- ZrTe₂Br₂ (space group C2/m, No. 12): r2SCAN+rVV10 cell volume per atom 30.8 Å³/atom
- Sc₂MgZr (space group P4/mmm, No. 123), (101) face, Sc-terminated, with Mg beneath: r2SCAN meta-GGA WF 3.26 eV
- MgGa₂Se₂S₂ (space group R3̄m, No. 166), magnesium monovacancy (V(Mg)): r2SCAN+rVV10 with HSE06 band edges E_ZPL (electron capture, initial charge -1) 1.13 eV, reorganization energy for electron capture by the q = -1 defect 0.36 eV, ⟨ħω⟩ (e⁻ capture, initial q = -1) 34 meV, HR factor S, lower limit (e⁻ capture, charge state -1) 10.8, classical nonradiative multiphonon (NMP) barrier for electron capture in charge state -1 0.41 eV, free-to-bound emission peak (radiative electron capture, initial q = -1) 0.77 eV
- TaFeRu₂ (space group Fm3̄m, No. 225), (100) face, terminated by 2 Ru, with TaFe beneath: r2SCAN meta-GGA WF 4.08 eV
- Bi2OSe2 (space group P4/nmm), (102) surface, ending in Bi over Bi and O: r2SCAN+rVV10 offset of the empty surface band minimum below the bulk CBM 0.56 eV, isotropic part of the surface stress tensor (positive for tension) 1.2 N/m
- low quartz (silica), (0001) face, O-terminated, with Si beneath: r2SCAN meta-GGA surface energy γ 2.57 J m-2; vs measured: SiO2 (quartz, P3121): mean surface energy = 0.78 J/m² (powder)
- SrZnPF (space group P4/nmm, No. 129), (101) face, P-terminated, with ZnF beneath, from the bulk band edges: r2SCAN meta-GGA EA 3.41 eV
- Cu₆SnWS₈ (space group F4̄3m, No. 216), tin-on-copper antisite (Sn(Cu)), in the growth limit that most favours this defect: r2SCAN with HSE06 band edges (remark: further charges may be stable) defect formation enthalpy with the Fermi energy at midgap 1.48 eV
- 3R delafossite YCuO₂, oxygen self-interstitial (Oᵢ): r2SCAN with HSE06 band edges (remark: further charges may be stable) zero-phonon line for hole capture in charge state -1 1.96 eV, d_FC (hole capture, initial charge state -1) 0.46 eV, luminescence peak if a centre of charge -1 captures a hole radiatively 1.51 eV, photoluminescence linewidth at 300 K for recombination of a valence-band hole with the defect in charge state -1 0.40 eV
- NZP-type SrZr₄(PO₄)₆, zirconium self-interstitial (Zrᵢ), in the growth limit that most favours this defect: r2SCAN with HSE06 band edges (remark: further charges may be stable) defect formation enthalpy with the Fermi energy at midgap 2.93 eV
- BeZnSn₂As₄ (space group I4̄, No. 82), (001) face, terminated by half a layer of As, with ZnSn beneath, from the bulk band edges: r2SCAN meta-GGA EA 4.27 eV
- Li₈TaNb₇O₂₄ (space group R3, No. 146), lithium-site manganese (Mn(Li)), 3a site at x = 0, y = 0, z = 0.5, growth conditions giving the lowest defect formation energy: r2SCAN with HSE06 band edges (remark: further charges may be stable) defect formation enthalpy with the Fermi energy at midgap -2.07 eV